[r2SCAN shifted to the HSE06 gap + spin-orbit coupling] rhombohedral KCsI2 (space group #166): photon energy at which the direct absorption coefficient reaches 1 μm⁻¹ = 4.66 eV, calculated absorption onset energy minus bandgap = 0.03 eV, photon energy at which the direct absorption coefficient reaches 10 μm⁻¹ = 5.32 eV, direct-transition absorption coefficient α(589 nm) = 0.00 per μm, photovoltaic efficiency limit of a 0.5 μm film from direct optical transitions = 0.0 %
[r2SCAN+rVV10 shifted to the HSE06 gap] monoclinic CeLaCs2S4 (space group #10): photon energy at which the direct absorption coefficient reaches 1 μm⁻¹ = 3.14 eV, calculated absorption onset energy minus bandgap = 0.25 eV, photon energy at which the direct absorption coefficient reaches 10 μm⁻¹ = 5.24 eV, direct-transition absorption coefficient α(589 nm) = 0.00 per μm, photovoltaic efficiency limit of a 0.5 μm film from direct optical transitions = 3.0 %
[r2SCAN+U shifted to the HSE06 gap] rhombohedral MnZnLi2Cl6 (space group #146): photon energy at which the direct absorption coefficient reaches 1 μm⁻¹ = 5.20 eV, calculated absorption onset energy minus bandgap = 0.25 eV, photon energy at which the direct absorption coefficient reaches 10 μm⁻¹ = 5.87 eV, direct-transition absorption coefficient α(589 nm) = 0.00 per μm, photovoltaic efficiency limit of a 0.5 μm film from direct optical transitions = 0.0 %
[r2SCAN+rVV10 shifted to the HSE06 gap] triclinic C15H17ClN2 (space group #2): photon energy at which the direct absorption coefficient reaches 1 μm⁻¹ = 4.53 eV, calculated absorption onset energy minus bandgap = 0.11 eV, photon energy at which the direct absorption coefficient reaches 10 μm⁻¹ = 4.64 eV, direct-transition absorption coefficient α(589 nm) = 0.00 per μm, photovoltaic efficiency limit of a 0.5 μm film from direct optical transitions = 0.0 %
[r2SCAN+rVV10 shifted to the HSE06 gap] monoclinic C3H4EuN4O3 (space group #14): photon energy at which the direct absorption coefficient reaches 1 μm⁻¹ = 3.19 eV, calculated absorption onset energy minus bandgap = 0.40 eV, photon energy at which the direct absorption coefficient reaches 10 μm⁻¹ = 3.71 eV, direct-transition absorption coefficient α(589 nm) = 0.00 per μm, photovoltaic efficiency limit of a 0.5 μm film from direct optical transitions = 3.5 %
[r2SCAN+U shifted to the HSE06 gap] PbMn(PO4)2 (space group C2/m): photon energy at which the direct absorption coefficient reaches 1 μm⁻¹ = 3.32 eV, calculated absorption onset energy minus bandgap = 0.10 eV, photon energy at which the direct absorption coefficient reaches 10 μm⁻¹ = 3.42 eV, direct-transition absorption coefficient α(589 nm) = 0.00 per μm, photovoltaic efficiency limit of a 0.5 μm film from direct optical transitions = 2.2 %
[r2SCAN+rVV10 shifted to the HSE06 gap] monoclinic C14H8CdN4O4 (space group #14): photon energy at which the direct absorption coefficient reaches 1 μm⁻¹ = 4.55 eV, calculated absorption onset energy minus bandgap = 0.15 eV, photon energy at which the direct absorption coefficient reaches 10 μm⁻¹ = 4.64 eV, direct-transition absorption coefficient α(589 nm) = 0.00 per μm, photovoltaic efficiency limit of a 0.5 μm film from direct optical transitions = 0.0 %
[r2SCAN shifted to the HSE06 gap] orthorhombic Am3GaO6 (space group #36): photon energy at which the direct absorption coefficient reaches 1 μm⁻¹ = 2.78 eV, calculated absorption onset energy minus bandgap = 0.11 eV, photon energy at which the direct absorption coefficient reaches 10 μm⁻¹ = 2.86 eV, direct-transition absorption coefficient α(589 nm) = 0.00 per μm, photovoltaic efficiency limit of a 0.5 μm film from direct optical transitions = 7.0 %
[r2SCAN+rVV10 shifted to the HSE06 gap] monoclinic Cu2CsBrCl2 (space group #11): photon energy at which the direct absorption coefficient reaches 1 μm⁻¹ = 3.77 eV, calculated absorption onset energy minus bandgap = 0.35 eV, photon energy at which the direct absorption coefficient reaches 10 μm⁻¹ = 5.38 eV, direct-transition absorption coefficient α(589 nm) = 0.00 per μm, photovoltaic efficiency limit of a 0.5 μm film from direct optical transitions = 0.7 %
[r2SCAN shifted to the HSE06 gap] tetragonal sodium yttrium tetrafluoride (space group #123): photon energy at which the direct absorption coefficient reaches 1 μm⁻¹ = 9.96 eV, calculated absorption onset energy minus bandgap = 0.76 eV, photon energy at which the direct absorption coefficient reaches 10 μm⁻¹ = 10.19 eV, direct-transition absorption coefficient α(589 nm) = 0.00 per μm, photovoltaic efficiency limit of a 0.5 μm film from direct optical transitions = 0.0 %
[r2SCAN shifted to the HSE06 gap + spin-orbit coupling] trigonal AlYbLiCl6 (space group #163): photon energy at which the direct absorption coefficient reaches 1 μm⁻¹ = 2.88 eV, calculated absorption onset energy minus bandgap = 0.00 eV, photon energy at which the direct absorption coefficient reaches 10 μm⁻¹ = 2.96 eV, direct-transition absorption coefficient α(589 nm) = 0.00 per μm, photovoltaic efficiency limit of a 0.5 μm film from direct optical transitions = 5.5 %
[r2SCAN+U shifted to the HSE06 gap] monoclinic NaVO5As (space group #14): photon energy at which the direct absorption coefficient reaches 1 μm⁻¹ = 3.37 eV, calculated absorption onset energy minus bandgap = 0.17 eV, photon energy at which the direct absorption coefficient reaches 10 μm⁻¹ = 5.12 eV, direct-transition absorption coefficient α(589 nm) = 0.00 per μm, photovoltaic efficiency limit of a 0.5 μm film from direct optical transitions = 1.4 %